Formula  System  Functional  Remark  a_iso(⁶⁷Zn) [MHz]  Principal ⁶⁷Zn hyperfine coupling constant of smallest magnitude [MHz]  Zinc-67 principal hyperfine parameter A of intermediate magnitude [MHz]  Zinc-67 principal hyperfine parameter A of largest magnitude [MHz]
In-Zn-O in the amorphous phase (In:Zn at. ratio 1:2)  Zn atom (neighbours O at 1.93, 1.94, 2.07 and 2.08 Å; H at 1.79 Å; nearest metal Zn at 2.99 Å; 1.79 Å from the defect) at interstitial H (charge 0; as H on metal; nearest metals Zn at 1.8 Å, Zn at 2.0 Å, In at 2.2 Å, Zn at 3.1 Å and Zn at 3.1 Å)  LAK on r2SCAN geometries  a learned potential made the glass; the structure isn't a minimum in HSE06; the isotropic part lacks core polarization; this form is never the stable one in HSE06  -51.5  -42.2  -43.4  -69.0